HSE06 run on Pd5CdP (P4/mmm), neutral missing cadmium atom (V_Cd), 28-atom supercell finished: electronic DOS in a window of about ±0.4 eV centered on the Fermi energy = 0.304 states/eV per atom
MS1 run on Sc5PS4 (Immm), neutral sulfur self-interstitial (S_i), 30-atom supercell finished: electronic DOS in a window of about ±0.4 eV centered on the Fermi energy = 0.412 states/eV per atom
HSE06 run on V5Au (Cmmm), neutral missing gold atom (Va_Au), 24-atom supercell finished: electronic DOS in a window of about ±0.4 eV centered on the Fermi energy = 0.746 states/eV per atom
r²SCAN run on Ti2Nb2Ge7Si (C2) finished: electronic DOS in a window of about ±0.4 eV centered on the Fermi energy = 0.334 states/eV per atom
r2SCAN+D3(BJ) run on VSn2TaSe8 (P2/m), bismuth substitutional on selenium (Bi_Se) (next to 1 Sn and 2 Ta), substituted fraction x = 1/16 finished: electronic DOS in a window of about ±0.4 eV centered on the Fermi energy = 0.308 states/eV per atom, spin polarisation near the Fermi level = 33.52 %, cell spin magnetic moment = 3.706 μ_B, highest spin magnetic moment among all atomic sites = 1.678 μ_B
r²SCAN run on Ir5Co4 (I4/mmm), neutral carbon interstitial (C_i), 27-atom supercell (remark: not the ground state) finished: electronic DOS in a window of about ±0.4 eV centered on the Fermi energy = 1.056 states/eV per atom, spin polarisation near the Fermi level = -15.21 %, cell spin magnetic moment = 25.04 μ_B, highest spin magnetic moment among all atomic sites = 2.010 μ_B
WC run on Y6Sb2AsTe3 (P-1), neutral missing yttrium atom (V_Y) (next to 3 Sb and 3 Te), 36-atom supercell finished: electronic DOS in a window of about ±0.4 eV centered on the Fermi energy = 0.330 states/eV per atom
PBEsol run on WAl12 (Im-3), beryllium substitutional on aluminum (Be_Al), 4.17% Be doping finished: electronic DOS in a window of about ±0.4 eV centered on the Fermi energy = 0.382 states/eV per atom
PBEsol run on CoNiB2 (Pmc21) finished: electronic DOS in a window of about ±0.4 eV centered on the Fermi energy = 0.498 states/eV per atom, VRH shear modulus G = 134.9 GPa, E_Hill = 352.8 GPa, highest zone-center phonon frequency of the computed cell = 770.1 cm^-1, mixing energy relative to CoB and NiB in the Pnma structure = 12.26 meV per atom, polycrystalline Poisson's ratio ν (Hill average) = 0.307
HSE03 run on fcc zirconium finished: electronic DOS in a window of about ±0.4 eV centered on the Fermi energy = 1.282 states/eV per atom
HSEsol run on BaMg5Al2 (Immm), strontium substitutional on barium (Sr_Ba), 12.5% Sr doping finished: electronic DOS in a window of about ±0.4 eV centered on the Fermi energy = 0.352 states/eV per atom
LDA run on Ru4Pt (P63/mmc) finished: electronic DOS in a window of about ±0.4 eV centered on the Fermi energy = 0.946 states/eV per atom
r²SCAN run on Hf3SnN2 (P63/mmc), neutral tin on the hafnium site (Sn_Hf) (6-fold site), 36-atom supercell finished: electronic DOS in a window of about ±0.4 eV centered on the Fermi energy = 0.269 states/eV per atom
PBEsol run on W4MoC5 (P-6m2), oxygen substitutional on carbon (O_C) (site 1 of 3), 2.86% O doping finished: electronic DOS in a window of about ±0.4 eV centered on the Fermi energy = 0.136 states/eV per atom
HSE06 run on Cu6NbWTe8 (P-4m2) finished: electronic DOS in a window of about ±0.4 eV centered on the Fermi energy = 0.430 states/eV per atom
r²SCAN run on zirconium monogermanide (ZrGe) (Pnma), antimony substitutional on germanium (Sb_Ge), substituted fraction x = 1/16 finished: electronic DOS in a window of about ±0.4 eV centered on the Fermi energy = 0.318 states/eV per atom
PBEsol run on V3Cr (P4/mmm) finished: electronic DOS in a window of about ±0.4 eV centered on the Fermi energy = 1.348 states/eV per atom
r²SCAN run on YNiP2 (I-4m2), Te substituting for P, 1 in 18 finished: electronic DOS in a window of about ±0.4 eV centered on the Fermi energy = 0.301 states/eV per atom
HSE12s run on NiAs-type AlP (P63/mmc) finished: electronic DOS in a window of about ±0.4 eV centered on the Fermi energy = 0.119 states/eV per atom
SG4 run on Ta2NbMoSe8 (P-6m2) finished: electronic DOS in a window of about ±0.4 eV centered on the Fermi energy = 0.539 states/eV per atom
PBEsol run on Sc6In2N (Fm-3m) finished: electronic DOS in a window of about ±0.4 eV centered on the Fermi energy = 0.874 states/eV per atom
HSE06 run on MgV2O4 (I41/amd), tellurium substitutional on vanadium (Te_V), substituted fraction x = 1/8 finished: electronic DOS in a window of about ±0.4 eV centered on the Fermi energy = 0.060 states/eV per atom, spin polarisation near the Fermi level = 99.08 %, cell spin magnetic moment = 3 μ_B, highest spin magnetic moment among all atomic sites = 1.802 μ_B
HSE06 run on In5Se8 (I-4m2), neutral indium on the selenium site (In_Se) (3-fold site), 26-atom supercell finished: electronic DOS in a window of about ±0.4 eV centered on the Fermi energy = 0.153 states/eV per atom
HSE06 run on SrRhPdP2 (I-4m2) finished: electronic DOS in a window of about ±0.4 eV centered on the Fermi energy = 0.428 states/eV per atom
mBEEF run on PdAl5 (I4/mcm) finished: electronic DOS in a window of about ±0.4 eV centered on the Fermi energy = 0.252 states/eV per atom
EV93 run on Ti4CdAg (Pmmn) finished: electronic DOS in a window of about ±0.4 eV centered on the Fermi energy = 0.839 states/eV per atom
r2SCAN+SOC run on Ba2CaTaO6 (C2/m) finished: electronic DOS in a window of about ±0.4 eV centered on the Fermi energy = 0.862 states/eV per atom
HSE12s run on Y2Pd2Ga3 (C2/m) finished: electronic DOS in a window of about ±0.4 eV centered on the Fermi energy = 0.476 states/eV per atom
BEEF-vdW run on La4Cu2O (I4/mmm) finished: electronic DOS in a window of about ±0.4 eV centered on the Fermi energy = 0.901 states/eV per atom
r2SCAN+SOC run on TiNb2Ru4Al (R-3m), neutral missing titanium atom (V_Ti), 32-atom supercell finished: electronic DOS in a window of about ±0.4 eV centered on the Fermi energy = 0.184 states/eV per atom
optPBE-vdW run on ZnInGeAs3 (Cm), gallium substitutional on zinc (Ga_Zn), substituted fraction x = 1/6 finished: electronic DOS in a window of about ±0.4 eV centered on the Fermi energy = 0.087 states/eV per atom
LDA run on Cd7ZnO8 (P4/mmm) (remark: doubtful: the average over energy may be far from the value at the Fermi level itself, and can even change the other way) finished: electronic DOS in a window of about ±0.4 eV centered on the Fermi energy = 0.227 states/eV per atom